Calculated properties

With HSE06, we obtain for tetragonal Ba2CuO6Tl2 a maximum absolute local magnetic moment on Cu (atomic-sphere integration) of 0.65 μB.
Calculations on HO2Pu [No. 11] with r²SCAN shifted to the HSE06 gap yield a long-wavelength index of refraction of 2.02, an ε_inf of 4.09, a refractive index n (λ = 589 nm) of 2.09, a long-wavelength birefringence of 0.101, a birefringence value (Δn) at λ = 589 nm of 0.136 and an Abbe number of 15.
With r²SCAN+rVV10, we obtain for La6SrTe8 [No. 225] a density of states at the Fermi level of 0.35 per eV per atom.
With r²SCAN+rVV10, we obtain for Ag6BiBr12 [No. 148] an average volume per atom of 32.6 Å³/atom.
With r²SCAN+rVV10, we obtain for Ag3Br8Ce [No. 166] a density of states at the Fermi level of 0.68 per eV per atom.
With r²SCAN+rVV10, we obtain for Br6In2KSc [No. 148] a hole effective mass in the ab plane of 2.8 m_0 and a m_h* (∥ c) of 4.6 m_0.
Calculations on Ba2CuHfS5 [No. 36] with r²SCAN+rVV10 yield a density of states at the Fermi level of 0.36 per eV per atom.
With r²SCAN+rVV10, we obtain for ZnAt2 [P42/nmc] a distance to the convex hull of 0.0 meV/atom, a mass per unit volume of 6.94 g/cm^3 and a spin-orbit-corrected formation energy per atom of -0.345 eV atom⁻¹.
Calculations on Ta3VW [No. 12] with r2SCAN yield a mean net atomic charge of Ta from Bader analysis of 0.20 e, a mean net atomic charge of V from Bader analysis of 0.45 e and a mean net atomic charge of W from Bader analysis of -1.06 e.
With r2SCAN, we obtain for CaF4Sr [No. 141] a hole effective mass in the ab plane of 2.9 m_0 and a m_h* (∥ c) of 2.3 m_0.
With r2SCAN, we obtain for Pb2ZrF8 [Pnma] an average electron effective mass of 3.90 m_0.
Calculations on Ni12Ga3Si [P4/mmm] with r2SCAN yield an average volume per atom of 10.9 Å³/atom.
Calculations on Rb2LiIrCl6 [P-3m1] with r²SCAN+rVV10 shifted to the HSE06 gap yield a refractive index for 589 nm light polarised normal to the c axis of 1.84 and a refractive index along the c axis at 589 nm of 1.85.
Calculations on Bi2CoRhTi2 [No. 6] with r2SCAN yield an elastic stiffness constant C44 of 58.0 GPa, an elastic stiffness constant C55 of 58.0 GPa, an elastic stiffness constant C66 of 50.4 GPa, an elastic stiffness constant C15 of 7.6 GPa, an elastic stiffness constant C25 of -6.2 GPa and an elastic stiffness constant C35 of 0.2 GPa.
With r2SCAN, we obtain for SrPdAl [P4/nmm] a mean atoms-in-molecules (AIM) basin volume for Sr of 22.7 Å^3, a mean atoms-in-molecules (AIM) basin volume for Pd of 39.7 Å^3 and a mean atoms-in-molecules (AIM) basin volume for Al of 10.7 Å^3.
With r2SCAN, we obtain for MgZn3S4 [I-42m] a mean net atomic charge of Mg from Bader analysis of 1.67 e, a mean net atomic charge of Zn from Bader analysis of 0.96 e and a mean net atomic charge of S from Bader analysis of -1.14 e.